{"formula": "SnSi3 (tin silicide)", "sg": "R3m, #160", "case": "+0.8% biaxial strain parallel to (0001)", "xc": "B1WC", "theoretical band gap [eV]": 0.89}
{"formula": "TiVC (titanium vanadium carbide)", "sg": "Pmn2_1, #31", "xc": "PBEsol", "theoretical band gap [eV]": 0.00}
{"formula": "BaZn2GeAl", "sg": "I4mm, #107", "case": "fixed BaZn2GeSi cell", "xc": "PBEsol", "theoretical band gap [eV]": 0.00}
{"formula": "CdS", "sg": "Cmc21", "xc": "HSE06", "theoretical band gap [eV]": 2.27, "experiment": "CdS (wurtzite, P63mc): band gap 2.53 eV (300 K)"}
{"formula": "Lu2BiTe", "sg": "R-3m", "xc": "rVV10+U", "theoretical band gap [eV]": 0.00}
{"formula": "CdBe3S4 (cadmium beryllium sulfide)", "sg": "R3m, #160", "case": "under an applied pressure of 0.5 GPa", "xc": "HSE12", "theoretical band gap [eV]": 3.20}
{"formula": "InGa3Te3S", "sg": "P3m1, #156", "case": "-1% biaxial strain parallel to (0001)", "xc": "MN15", "theoretical band gap [eV]": 2.49}
{"formula": "Zr3N4 (zirconium nitride)", "sg": "R-3m, #166", "xc": "LAK", "theoretical band gap [eV]": 1.52, "experiment": "Zr3N4 (cubic (c-Zr3N4), I-43d): band gap 1.6 eV"}
{"formula": "Zr2Ti2GeSi", "sg": "P4mm, #99", "case": "+1% biaxial strain parallel to (001)", "xc": "HISS", "theoretical band gap [eV]": 0.00}
{"formula": "ScNb2B4", "sg": "Immm", "xc": "r2SCAN+rVV10+SOC", "theoretical band gap [eV]": 0.00}
{"formula": "Ba-Li-Ag-Zn compound BaLi2AgZn", "sg": "I4mm, #107", "xc": "LDA", "theoretical band gap [eV]": 0.00}
{"formula": "Bi2InTeSe3Cl", "sg": "Cm, #8", "xc": "MS-PBEl", "theoretical band gap [eV]": 1.10}
{"formula": "Sr2Pb3GeSb3As", "sg": "Cm", "xc": "HSE06", "theoretical band gap [eV]": 0.24}
{"formula": "KHg2InSe4 (potassium mercury indium selenide)", "sg": "I222, #23", "xc": "PBEsol+D3", "theoretical band gap [eV]": 0.87}
{"formula": "CdGe2I6", "sg": "C2/m, #12", "xc": "HSE06", "theoretical band gap [eV]": 2.73}
{"formula": "RhPdZnAl", "sg": "P4mm", "case": "at 3 GPa", "xc": "HSE06", "theoretical band gap [eV]": 0.00}